In on Hf's site next to interstitial H in monoclinic HfO2 (space group P21/c) (net spin 0 μB at charge 0 and 1 μB at charge -1) was studied in DD-r2SCAN (remark: one charge is never the lowest (negative U); from an extrapolated curve; such barriers missed their lab check, and real ones can be far lower), where its classical e⁻ capture barrier (CCD curve crossing, q_initial = 0) equals 0.08 eV and its Marcus barrier for conduction-band electron capture by the 0 charge state equals 0.09 eV.

The C_N-V_Al associate in wurtzite AlN (space group P6₃mc, hexagonal) (spin-polarized, total moment 0 μB at charge state 0 and 1 μB at charge state -1, not the lowest-energy structure but a metastable one at charge state -1) was studied in DD-r2SCAN (remark: it has rearranged away from the named sites; one charge is never the lowest (negative U); the same atoms are lower as another defect; from an extrapolated curve; such barriers missed their lab check, and real ones can be far lower), where its classical e⁻ capture barrier (CCD curve crossing, q_initial = 0) equals 0.45 eV.

Within DFT-r2SCAN, N on O's site next to a vacancy of Zn in wurtzite ZnO (space group P63mc) (net spin 1 μB at charge 0 and 2 μB at charge -1, in a metastable form at charge 0) (remark: one charge is never the lowest (negative U); may be a broken-symmetry spin state; such barriers missed their lab check, and real ones can be far lower) is found to have a classical e⁻ capture barrier (CCD curve crossing, q_initial = 0) of 0.56 eV, a Marcus barrier for conduction-band electron capture by the 0 charge state of 0.70 eV, a classical hole capture barrier at charge -1 from the configuration coordinate diagram of 0.00 eV and a Marcus barrier height for hole trapping at the defect with charge -1 of 0.00 eV.

The Mg_Si-V_Si associate in 4H-SiC (space group P6₃mc, hexagonal) (Si(k) and Si(k) sites, total magnetization 1 μ_B (q = -1) and 2 μ_B (q = -2), metastable structure at q = -2) was studied in HISS (remark: the same atoms are lower as another defect; may be a broken-symmetry spin state; the spin is unsure; the pair isn't bound at some charges; from an extrapolated curve; such barriers missed their lab check, and real ones can be far lower), where its classical hole capture barrier at charge -2 from the configuration coordinate diagram equals 1.04 eV.

Ta on Ga's site in beta-Ga2O3 (space group C2/m) (on the Ga site with 6 O neighbours at a mean 2.00 Å, net spin 0 μB at charge +2 and 1 μB at charge +1) was studied in DFT-r2SCAN (remark: one charge would lose its carrier to a band; the host also self-traps holes; such barriers missed their lab check, and real ones can be far lower), where its classical hole capture barrier at charge +1 from the configuration coordinate diagram equals 1.15 eV.

The Pt_Si-S_Si associate in diamond cubic Si (net magnetization 0 μB (q = +2), 1 μB (q = +1)) was studied in DFT-HSE06 (remark: from an extrapolated curve; such barriers missed their lab check, and real ones can be far lower), where its classical e⁻ capture barrier (CCD curve crossing, q_initial = +2) equals 1.17 eV.

Within DD-r2SCAN, a N_O center in rhombohedral LaAlO₃ (space group R3̄c, rhombohedral) (net magnetization 2 μB (q = +1), 1 μB (q = 0)) (remark: one charge is never the lowest (negative U); the spin is unsure; the carrier changes its orbital on the way; from an extrapolated curve; such barriers missed their lab check, and real ones can be far lower) is found to have a classical e⁻ capture barrier (CCD curve crossing, q_initial = +1) of 2.45 eV.

A vanadium atom occupying a Zr lattice site in monoclinic ZrO₂ (net magnetization 1 μB (q = 0), 2 μB (q = -1)) was studied in DFT-HSE06 (remark: the carrier changes its orbital on the way; the host also self-traps holes; from an extrapolated curve; such barriers missed their lab check, and real ones can be far lower), where its classical hole capture barrier at charge -1 from the configuration coordinate diagram equals 0.84 eV.